Simulation summary

La2Pd4AgSn3 in P-4m2 | r2SCAN | ε″ (interband, 0.5 eV): 81 | ε″ (interband, 0.75 eV): 37 | ε″ (interband, 1 eV): 23 | ε″ (interband, 1.25 eV): 19 | ε″ (interband, 1.5 eV): 13 | ε″ (interband, 2 eV): 13
Nb2Ga3 in P4/m | r2SCAN | ε″ (interband, 0.5 eV): 63 | ε″ (interband, 0.75 eV): 35 | ε″ (interband, 1 eV): 33 | ε″ (interband, 1.25 eV): 29 | ε″ (interband, 1.5 eV): 29 | ε″ (interband, 2 eV): 20
CaTiIr2Ge in I-4m2 | r2SCAN | ε″ (interband, 0.5 eV): 35 | ε″ (interband, 0.75 eV): 23 | ε″ (interband, 1 eV): 24 | ε″ (interband, 1.25 eV): 22 | ε″ (interband, 1.5 eV): 16 | ε″ (interband, 2 eV): 13
Ba5Pt2In in Immm | r2SCAN | ε″ (interband, 3 eV): 5.8 | ε″ (interband, 5 eV): 4.3
Y3RhIrPtZn3 in P-6 | r2SCAN | ε″ (interband, 3 eV): 15 | ε″ (interband, 5 eV): 6.7
Sr2Cu3ZnAs4 in P-4m2 | r2SCAN | ε″ (interband, 3 eV): 15 | ε″ (interband, 5 eV): 8.7
La3Pt8Cu in R3m | r2SCAN | ε″ (interband, 0.5 eV): 53 | ε″ (interband, 0.75 eV): 40 | ε″ (interband, 1 eV): 33 | ε″ (interband, 1.25 eV): 33 | ε″ (interband, 1.5 eV): 31 | ε″ (interband, 2 eV): 21
CaNiAs in I41md | r2SCAN | ε″ (interband, 3 eV): 4.8 | ε″ (interband, 5 eV): 5.6
Ag2Au3Sn in Cmmm | r2SCAN | ε″ (interband, 3 eV): 7.0 | ε″ (interband, 5 eV): 4.7
Ca2BN in C2/m | r2SCAN+rVV10 | ε″ (interband, 3 eV): 3.2 | ε″ (interband, 5 eV): 3.0
NbV4Sn in F-43m | r2SCAN | ε″ (interband, 3 eV): 18 | ε″ (interband, 5 eV): 11
palladium ditelluride in Cmce | r2SCAN+rVV10 | ε″ (interband, 0.5 eV): 69 | ε″ (interband, 0.75 eV): 49 | ε″ (interband, 1 eV): 38 | ε″ (interband, 1.25 eV): 34 | ε″ (interband, 1.5 eV): 33 | ε″ (interband, 2 eV): 23
CrFe7 in Fm-3m | r2SCAN | ε″ (interband, 3 eV): 15 | ε″ (interband, 5 eV): 7.2
Ba2Pt3Ga5 in Ibam | r2SCAN | ε″ (interband, 3 eV): 9.0 | ε″ (interband, 5 eV): 6.7
La3NiPt3 in Imm2 | r2SCAN | ε″ (interband, 0.5 eV): 53 | ε″ (interband, 0.75 eV): 40 | ε″ (interband, 1 eV): 22 | ε″ (interband, 1.25 eV): 18 | ε″ (interband, 1.5 eV): 20 | ε″ (interband, 2 eV): 17
SrAu5Al2 in Immm | r2SCAN | ε″ (interband, 0.5 eV): 65 | ε″ (interband, 0.75 eV): 55 | ε″ (interband, 1 eV): 46 | ε″ (interband, 1.25 eV): 35 | ε″ (interband, 1.5 eV): 27 | ε″ (interband, 2 eV): 16
ScAgGa2 in Pnma | r2SCAN | ε″ (interband, 0.5 eV): 39 | ε″ (interband, 0.75 eV): 39 | ε″ (interband, 1 eV): 35 | ε″ (interband, 1.25 eV): 36 | ε″ (interband, 1.5 eV): 34 | ε″ (interband, 2 eV): 31
Ca2PdPt4Ga3 in P-4m2 | r2SCAN | ε″ (interband, 3 eV): 10 | ε″ (interband, 5 eV): 6.1
Hf2ZrPt2 in P4/mbm | r2SCAN | ε″ (interband, 0.5 eV): 78 | ε″ (interband, 0.75 eV): 56 | ε″ (interband, 1 eV): 47 | ε″ (interband, 1.25 eV): 44 | ε″ (interband, 1.5 eV): 35 | ε″ (interband, 2 eV): 22
Ca3LaPt2 in Pmc21 | r2SCAN | ε″ (interband, 0.5 eV): 72 | ε″ (interband, 0.75 eV): 44 | ε″ (interband, 1 eV): 34 | ε″ (interband, 1.25 eV): 25 | ε″ (interband, 1.5 eV): 21 | ε″ (interband, 2 eV): 12
Ni4AlGe3 in Cm | r2SCAN | ε″ (interband, 0.5 eV): 61 | ε″ (interband, 0.75 eV): 28 | ε″ (interband, 1 eV): 21 | ε″ (interband, 1.25 eV): 21 | ε″ (interband, 1.5 eV): 19 | ε″ (interband, 2 eV): 17
tricopper silicide in Pmmm | r2SCAN | ε″ (interband, 0.5 eV): 41 | ε″ (interband, 0.75 eV): 46 | ε″ (interband, 1 eV): 32 | ε″ (interband, 1.25 eV): 22 | ε″ (interband, 1.5 eV): 20 | ε″ (interband, 2 eV): 14
PrAsSe in P4/nmm | r2SCAN | ε″ (interband, 0.5 eV): 5.6 | ε″ (interband, 0.75 eV): 16 | ε″ (interband, 1 eV): 14 | ε″ (interband, 1.25 eV): 6.7 | ε″ (interband, 1.5 eV): 4.8 | ε″ (interband, 2 eV): 3.4
MgCuAg in P4/nmm | r2SCAN | ε″ (interband, 3 eV): 7.9 | ε″ (interband, 5 eV): 3.6
KMo3S3 in P63/m | r2SCAN+rVV10 | ε″ (interband, 3 eV): 15 | ε″ (interband, 5 eV): 8.7
Ag8In2Al in C2/m | r2SCAN | ε″ (interband, 0.5 eV): 74 | ε″ (interband, 0.75 eV): 49 | ε″ (interband, 1 eV): 32 | ε″ (interband, 1.25 eV): 23 | ε″ (interband, 1.5 eV): 17 | ε″ (interband, 2 eV): 14
Hf2Cu4ZnAl in P-3m1 | r2SCAN | ε″ (interband, 3 eV): 13 | ε″ (interband, 5 eV): 9.9
Pd2TiTe3 in P21/m | r2SCAN+rVV10 | ε″ (interband, 0.5 eV): 42 | ε″ (interband, 0.75 eV): 22 | ε″ (interband, 1 eV): 14 | ε″ (interband, 1.25 eV): 10 | ε″ (interband, 1.5 eV): 9.9 | ε″ (interband, 2 eV): 14
MoAlP in I4mm | r2SCAN | ε″ (interband, 0.5 eV): 5.7 | ε″ (interband, 0.75 eV): 5.5 | ε″ (interband, 1 eV): 5.4 | ε″ (interband, 1.25 eV): 5.4 | ε″ (interband, 1.5 eV): 5.5 | ε″ (interband, 2 eV): 14
Ru5AuAl6 in Immm | r2SCAN | ε″ (interband, 3 eV): 11 | ε″ (interband, 5 eV): 6.2
CaCu2Zn3 in P6/mmm | r2SCAN | ε″ (interband, 3 eV): 6.4 | ε″ (interband, 5 eV): 5.7
SrAu9Al3 in C2/m | r2SCAN | ε″ (interband, 0.5 eV): 100 | ε″ (interband, 0.75 eV): 83 | ε″ (interband, 1 eV): 56 | ε″ (interband, 1.25 eV): 36 | ε″ (interband, 1.5 eV): 26 | ε″ (interband, 2 eV): 14